First-principles data

formula & space group & case & experiment & functional & remark & result \\
\hline
cubic W2ZnO4 & Fd-3m, cubic & -2.25% biaxial strain in the (111) plane & - & DFT (LDA) & - & volume 10.7 Å³/atom \\
monoclinic AISe & C2/m, monoclinic & - & AgInSe2 (chalcopyrite, I-42d): density = 5.81 g/cm³ (X-ray) & DFT-PBEsol & - & lattice constant a 6.826 Å; lattice constant b 3.940 Å; lattice constant c 6.837 Å; density 7.291 g/cm³; mean distance to the nearest neighbour 2.787 Å; mean distance from Se to its 6 nearest neighbours 2.788 Å \\
TaW4 & I4/mmm & - & - & r2SCAN+SOC & - & volume 16.3 Å³/atom \\
hexagonal LiVTe2 & P6_3/mmc, hexagonal & +1% biaxial strain in the (0001) plane & - & MS2 & - & calculated band gap 0.33 eV \\
Ca2Al7GaO14 & P1 & - & - & DFT-PBEsol & - & mean electronic relative permittivity 2.928; long-wavelength refractive index (mean over directions) 1.711 \\
hexagonal HfOsP & P-62m, hexagonal & - & - & PET-MAD-S 1.6 (machine-learned potential) & - & formation energy -0.96 eV/atom \\
KCoTe2 & R3m & - & - & DFT (LDA) & doubtful: it includes the strain energy of another functional's geometry & formation energy -0.41 eV/atom \\
HfRh2Zn & Immm & - & - & DFT-PBEsol & - & volume 14.9 Å³/atom \\
orthorhombic NaTlInNbTe4 & I222, orthorhombic & - & - & DFT-PBEsol & - & formation energy -0.32 eV/atom \\
hexagonal Hf4ZnC2P & P-6m2, hexagonal & - & - & r2SCAN+SOC & - & formation energy -0.93 eV/atom \\
tetragonal FePt2Cu & P4/mmm, tetragonal & - & - & DFT (r2SCAN) & - & formation energy -0.29 eV/atom \\
double perovskite Ba2CdTeO6 & - & - & - & DFT (LDA) & doubtful: it includes the strain energy of another functional's geometry & formation energy -2.29 eV/atom \\